Relaxed structures from a DFT study of atomic O adsorbed on Hf/N-terminated HfN(100)

They can include metastable forms and reference structures, such as a clean host or a free molecule. Learned potentials proposed many of the starting structures, and made any amorphous part.

A slab (Hf40N40O), relaxed in rev-vdW-DF2 with the first 40 atoms held:
81
Lattice="10.1277 0 0 0 10.1277 0 0 0 22.5" pbc="T T F"
N 0.01 0 6
Hf 5.074 0 6
N 3.048 1.013 6
Hf 8.112 1.013 6
Hf 1.023 2.026 6
N 6.087 2.026 6
Hf 4.061 3.038 6
N 9.125 3.038 6
N 2.035 4.051 6
Hf 7.099 4.051 6
Hf 0.01 5.064 6
N 5.074 5.064 6
Hf 3.048 6.077 6
N 8.112 6.077 6
N 1.023 7.089 6
Hf 6.087 7.089 6
N 4.061 8.102 6
Hf 9.125 8.102 6
Hf 2.035 9.115 6
N 7.099 9.115 6
Hf 0.01 0 8.265
N 5.074 0 8.265
Hf 3.048 1.013 8.265
N 8.112 1.013 8.265
N 1.023 2.026 8.265
Hf 6.087 2.026 8.265
N 4.061 3.038 8.265
Hf 9.125 3.038 8.265
Hf 2.035 4.051 8.265
N 7.099 4.051 8.265
N 0.01 5.064 8.265
Hf 5.074 5.064 8.265
N 3.048 6.077 8.265
Hf 8.112 6.077 8.265
Hf 1.023 7.089 8.265
N 6.087 7.089 8.265
Hf 4.061 8.102 8.265
N 9.125 8.102 8.265
N 2.035 9.115 8.265
Hf 7.099 9.115 8.265
Hf 5.056 0.014 10.545
Hf 8.129 0.999 10.545
Hf 1.032 1.989 10.508
Hf 4.044 3.007 10.541
Hf 7.075 4.05 10.528
N 5.061 5.058 10.544
Hf 10.125 5.068 10.503
Hf 3.06 6.072 10.503
N 8.124 6.083 10.544
Hf 6.11 7.091 10.528
Hf 9.141 8.133 10.54
Hf 2.026 9.152 10.508
N 0.012 0.005 10.64
N 3.045 1.007 10.64
N 6.09 2.025 10.575
N 9.117 3.041 10.554
N 2.031 4.05 10.551
N 1.027 7.091 10.551
N 4.069 8.099 10.554
N 7.095 9.115 10.575
N 0.961 2.196 12.65
N 2.097 8.945 12.65
Hf 6.063 2.031 12.731
Hf 9.1 3.075 12.692
Hf 2.03 4.074 12.686
Hf 5.089 5.067 12.7
Hf 8.096 6.073 12.7
Hf 1.026 7.067 12.687
Hf 4.085 8.066 12.692
Hf 7.122 9.11 12.731
N 0.004 5.069 12.832
N 3.052 6.071 12.832
N 5.049 0 12.861
N 8.137 1.013 12.861
N 4.027 3.012 12.855
N 7.085 4.046 12.864
N 6.1 7.095 12.864
N 9.158 8.129 12.855
Hf 0.13 0.046 12.985
Hf 2.932 0.969 12.984
O 1.532 0.508 14.388

A slab (Hf40N40O), relaxed in rev-vdW-DF2 with the first 40 atoms held:
81
Lattice="10.1277 0 0 0 10.1277 0 0 0 22.5" pbc="T T F"
N 0.01 0 6
Hf 5.074 0 6
N 3.048 1.013 6
Hf 8.112 1.013 6
Hf 1.023 2.026 6
N 6.087 2.026 6
Hf 4.061 3.038 6
N 9.125 3.038 6
N 2.035 4.051 6
Hf 7.099 4.051 6
Hf 0.01 5.064 6
N 5.074 5.064 6
Hf 3.048 6.077 6
N 8.112 6.077 6
N 1.023 7.089 6
Hf 6.087 7.089 6
N 4.061 8.102 6
Hf 9.125 8.102 6
Hf 2.035 9.115 6
N 7.099 9.115 6
Hf 0.01 0 8.265
N 5.074 0 8.265
Hf 3.048 1.013 8.265
N 8.112 1.013 8.265
N 1.023 2.026 8.265
Hf 6.087 2.026 8.265
N 4.061 3.038 8.265
Hf 9.125 3.038 8.265
Hf 2.035 4.051 8.265
N 7.099 4.051 8.265
N 0.01 5.064 8.265
Hf 5.074 5.064 8.265
N 3.048 6.077 8.265
Hf 8.112 6.077 8.265
Hf 1.023 7.089 8.265
N 6.087 7.089 8.265
Hf 4.061 8.102 8.265
N 9.125 8.102 8.265
N 2.035 9.115 8.265
Hf 7.099 9.115 8.265
Hf 5.095 0.038 10.527
Hf 8.074 1.034 10.527
Hf 1.023 2.026 10.528
N 6.087 2.026 10.54
Hf 4.099 3.017 10.527
Hf 7.078 4.013 10.527
Hf 0.003 5.065 10.527
Hf 3.047 6.069 10.527
N 1.023 7.089 10.544
Hf 6.086 7.09 10.528
Hf 9.126 8.11 10.527
Hf 2.043 9.114 10.527
N 0.001 0.006 10.566
N 3.051 1.013 10.563
N 9.122 3.038 10.563
N 2.045 4.045 10.566
N 5.074 5.061 10.563
N 8.106 6.068 10.566
N 4.067 8.111 10.566
N 7.099 9.118 10.563
Hf 3.042 1.008 12.713
Hf 9.131 3.042 12.713
Hf 2.027 4.058 12.71
Hf 5.07 5.07 12.712
Hf 8.119 6.086 12.71
Hf 1.023 7.09 12.707
Hf 4.054 8.093 12.71
Hf 7.104 9.109 12.712
Hf 0.019 10.12 12.71
N 8.126 1.004 12.797
N 1.023 2.026 12.848
N 4.048 3.047 12.797
N 7.108 4.065 12.797
N 6.087 7.089 12.848
N 5.065 10.114 12.797
N 0.001 5.064 12.854
N 3.049 6.067 12.854
N 9.125 8.111 12.855
N 2.045 9.115 12.855
Hf 6.087 2.026 13.289
O 6.088 2.025 15.09
